First-principles data

titanium (space group P6_3/mmc), Hf substituting for Ti at the unstable stacking fault for 1/3[-12-10] slip on (10-10) | r2SCAN meta-GGA (remark: this method probably overstates the magnetism) | dNN(Hf), site closest to fault plane 2.753 Å | Hf nearest-neighbour distance far from the fault plane 2.916 Å
silicon (space group Fd-3m), hafnium interstitial at the 90° Shockley partial, Burgers vector 1/6⟨112⟩, line along ⟨110⟩, glide plane (111), core structure: glide set, with the single-period reconstruction, one defect per 15.4 Å of line | r2SCAN meta-GGA | distance between Hf and its closest neighboring atom at the core, charge +1 2.45 Å | Löwdin atomic charge of Hf at the dislocation core (defect charge state +1) 0.32 e | Hirshfeld magnetic moment of Hf at the dislocation core in charge state +1 0.19 Bohr magnetons | distance from the dislocation core center to the most stable site, q = +1 1.3 Å | excess Voronoi volume of its most stable site in the clean dislocation core, for charge state +1 1.8 %